compound & space group & theory & result \\
\hline
Ca$_2$AgAl$_7$ & P4mm & isotropic Eliashberg theory in r2SCAN & r2SCAN-based critical temperature within the isotropic Migdal–Eliashberg formalism 0.0 K \\
NaPdH$_2$ & R-3m & r2SCAN & ρ$_{calc}$ 4.83 g/cc; cohesive energy 2.55 eV/atom; density of states at the Fermi level 0.106 per eV per atom \\